1. anatase TiO2(001) hydroxylated to 4.7 terminal OH groups/nm², surface O atom (bonded to H and Ti, and to Zr of the adsorbate; 0.3 Å above the adsorbate-free surface's top heavy atom) beside the adsorbed product of the step O-H* + ZrCl4 → O-ZrCl3* + HCl, coverage 0.78 per nm²: r2SCAN+rVV10 (remark: the real surface's full reconstruction is left out; the product may have lower forms) bond length O-H 0.97 Å, bond length O-Ti 1.94 Å, bond length O-Zr (to the adsorbate) 2.22 Å
2. individual Mo adatom on Pt(111) in the presence of 0.25 ML of coadsorbed Cl: GGA-PBEsol (remark: the same calculation in r2SCAN+rVV10 missed its lab check on metal adatoms; it has partly or wholly broken a bond of the surface; the clean slab's structure differs between functionals; the added element's arrangement is assumed) adsorption energy from the free atom (negative if bound) -8.179 eV
3. wurtzite zinc oxide (P6_3mc, #186), Os substitutional on Zn (Os_Zn), charge +1, spin 3/2, about Cs symmetry, nucleus: Zn with 4 O at 1.92 to 2.07 Å, 2.96 Å from the atom with the most spin, mean of 2 alike: HSE (remark: the ground state is unsure; the isotropic part lacks core polarization) principal ⁶⁷Zn hyperfine value (smallest in size) 4.05 MHz, principal ⁶⁷Zn hyperfine value (middle in size) 4.22 MHz, principal ⁶⁷Zn hyperfine value (largest in size) 4.64 MHz
4. BH3* → BH2* + H* step on an Ru(0001) slab with 3.1 Me-amd per nm² already adsorbed, 1.59 nm² cell, Me-amd: N,N'-dimethylacetamidinate: harmonic transition-state theory on optB88-vdW//rev-vdW-DF2 (remark: the same calculation in rev-vdW-DF2 missed its lab check on clean surfaces' barriers; any barrier to entering the layer is left out) log10 of the reaction probability per collision from the gas (300 °C, if the layer doesn't block it) 0.0